Simulation summary

When Ag5Al (space group P-62m) is calculated with PET-OMat-S (machine-learned potential), the formation enthalpy is -0.1 eV/atom.
We ran r²SCAN on tetragonal GaO₄P (space group #82) and found that its formation enthalpy is -2.3 eV/atom. When GaO4P (trigonal, P3121) is measured, the formation enthalpy is -1413 kJ/mol, or -2.441 eV/atom.
When GaNbO4 (space group I-4m2) is calculated with RPA@r2SCAN, the formation enthalpy is -2.4 eV/atom.
When tetragonal SSe₂Sn₄Te (space group #123) is calculated with HSE (remark: doubtful: it includes the strain energy of another functional's geometry), the formation enthalpy is -0.3 eV/atom.
When orthorhombic AsNb₃P₃Ta (space group #25) is calculated with HSE, the formation enthalpy is -1.1 eV/atom.
We ran r2SCAN+SOC on tetragonal Ca₄GeMg₄Sn₃ (space group #107) and found that its formation enthalpy is -0.6 eV/atom.
When Ag2LiAsSe4 (space group I-4) is calculated with r²SCAN, the formation enthalpy is -0.4 eV/atom.
We ran RPA@r2SCAN on KRb2P (space group Fm-3m) (remark: doubtful: it includes the strain energy of another functional's geometry) and found that its formation enthalpy is -0.2 eV/atom.
When LiInSe2 (space group I41/amd) is calculated with DFT-LDA (remark: doubtful: it includes the strain energy of another functional's geometry), the formation enthalpy is -0.8 eV/atom.
We ran r2SCAN+D3(BJ)+SOC on trigonal Cl₆Cs₂Zr (space group #164) and found that its formation enthalpy is -2.4 eV/atom. In experiments on Cl6Cs2Zr (Fm-3m), the formation enthalpy is -1992 kJ/mol (298 K).
We ran rSCAN on rhombohedral Pd₃Se₂ (space group #155) (remark: doubtful: it includes the strain energy of another functional's geometry) and found that its formation enthalpy is -0.3 eV/atom.
When LaAgAl6 (space group P4/mmm) is calculated with PBEsol+D3(BJ) (remark: doubtful: it includes the strain energy of another functional's geometry), the formation enthalpy is -0.2 eV/atom.
When cubic BiIn₄Sb₃Sn₄ (space group #215) is calculated with r2SCAN+rVV10+SOC, the formation enthalpy is 0.2 eV/atom.
We ran r2SCAN+D3(BJ) on orthorhombic Mg₂O₄Ti (space group #74) and found that its formation enthalpy is -3.2 eV/atom. Experiment gives Mg2O4Ti (Fd-3m) a formation enthalpy of -2164 kJ/mol (298 K).
When orthorhombic Cs₃Po₂TaTe₂ (space group #42) is calculated with PBEsol+SOC (remark: doubtful: it includes the strain energy of another functional's geometry), the formation enthalpy is -0.6 eV/atom.
When monoclinic AgCuRb₂Se₄Zn₂ (space group #12) is calculated with PET-MAD-S 1.6 (machine-learned potential), the formation enthalpy is -0.8 eV/atom.
When orthorhombic CMoNTi₃ (space group #38) is calculated with PET-MAD-S 1.6 (machine-learned potential), the formation enthalpy is -1.0 eV/atom.
We ran r²SCAN on Ni2AuCu (space group Cmmm) and found that its formation enthalpy is 0.1 eV/atom.
We ran DFT-LDA on ZrTiPd2Cu2In2 (space group P-4m2) (remark: doubtful: it includes the strain energy of another functional's geometry) and found that its formation enthalpy is -0.4 eV/atom.
We ran GGA-PBEsol on tetragonal Ga₂Ru₃Zn (space group #123) and found that its formation enthalpy is -0.2 eV/atom.
We ran r²SCAN on monoclinic Ba₂H₇Tc (space group #8) and found that its formation enthalpy is -0.5 eV/atom.
When hexagonal AgAl₃AuSr (space group #194) is calculated with PET-OMAD-S (machine-learned potential), the formation enthalpy is -0.4 eV/atom.
When triclinic BiF₁₂MgSb (space group #1) is calculated with HSE06+D3(BJ), the formation enthalpy is -2.4 eV/atom.
When triclinic Ba₂BiIrO₆ (space group #2) is calculated with SevenNet-l3i5 (machine-learned potential), the formation enthalpy is -1.7 eV/atom.